Calculated properties

Compound & Space group & System & Method & Remark & Result \\
\hline
Sc$_{6}$InSnC$_{2}$ & Fm-3m & - & r2SCAN & doubtful: it includes the strain energy of another functional's geometry & formation energy -0.89 eV/atom \\
ZnSiN2 & P3m1 & -1% biaxial strain in the (10-10) plane & PBEsol & - & bulk modulus 199 GPa \\
KH & Fm-3m & - & PET-OMAD-S (machine-learned potential) & without LO-TO splitting & highest zone-center phonon frequency 442 cm-1 \\
calcium difluoride (CaF$_{2}$) & Fm-3m & -3% (001) biaxial strain & LDA & - & hole mass (harmonic mean over directions) 1.728 m_e \\